Calculated properties

Mg2 Pd1 Pt1 Si4 Sr2 [C222] (+1.5% biaxial strain parallel to (100)) was studied in LDA, where its near-Fermi-level density of states (DOS, window half-width ≈ 0.2 eV) equals 0.314 states/eV per atom, its ΔE vs. the undeformed cell equals 4.842 meV atom⁻¹ and its half-trace of the in-plane stress tensor (compression negative) equals 2.737 GPa.

Within r2SCAN, T′-La2CuO4 [I4/mmm] (+3% biaxial strain in the (110) plane) is found to have a near-Fermi-level density of states (DOS, window half-width ≈ 0.2 eV) of 0.109 states/eV per atom, a ΔE vs. the undeformed cell of 22.29 meV atom⁻¹ and a half-trace of the in-plane stress tensor (compression negative) of 7.945 GPa.

Ru1 Sn2 [I4/mcm] (-0.8% biaxial strain parallel to (100)) was studied in revTPSS, where its near-Fermi-level density of states (DOS, window half-width ≈ 0.2 eV) equals 0.644 states/eV per atom.

B4 Ta2 Ti1 [Immm] was studied in PBEsol, where its near-Fermi-level density of states (DOS, window half-width ≈ 0.2 eV) equals 0.183 states/eV per atom, its G_Hill equals 237.9 GPa, its modulus of elasticity (Hill average) equals 559.9 GPa, its ν_VRH equals 0.177, its aggregate compressional wave velocity VP equals 7.493 km/s and its S-wave velocity of the polycrystalline material equals 4.695 km/s.

Within HSE06, Ba4 Zn1 [I4/mmm] is found to have a near-Fermi-level density of states (DOS, window half-width ≈ 0.2 eV) of 1.218 states/eV per atom, a G_Hill of 6.65 GPa, a modulus of elasticity (Hill average) of 16.48 GPa, a C11 of 26.73 GPa, a C12 of 1.63 GPa and a C13 of 6.19 GPa.

N1 Ni3 Sn1 [Pm-3m] (+3% biaxial strain parallel to (111)) was studied in HSE06, where its near-Fermi-level density of states (DOS, window half-width ≈ 0.2 eV) equals 0.388 states/eV per atom, its ΔE vs. the undeformed cell equals 10.77 meV atom⁻¹ and its half-trace of the in-plane stress tensor (compression negative) equals 5.106 GPa.

Within OFR2, Ba1 Nb1 O6 Sr1 Zr1 [F-43m] is found to have a near-Fermi-level density of states (DOS, window half-width ≈ 0.2 eV) of 0.216 states/eV per atom.

Au2 Mo1 Ta1 [Cmmm] was studied in r2SCAN, where its near-Fermi-level density of states (DOS, window half-width ≈ 0.2 eV) equals 0.846 states/eV per atom, its mean magnitude of the group velocity on the Fermi surface equals 4.302 10⁵ m/s, its ħω_p (directional average) equals 5.849 eV and its orientation-averaged ρλ product equals 7.991 10⁻¹⁶ Ω m².